Calculated properties

CaV2O4 (P1) by r2SCAN+U -> shear modulus 39.3 GPa, Young's modulus 109 GPa, Poisson ratio 0.38, density 4.04 g/cm³, hydrostatic bulk modulus 148 GPa, universal anisotropy index 2.6
Cs2ReIBr5 (I4mm) by HSE06 -> calculated least direct gap 2.74 eV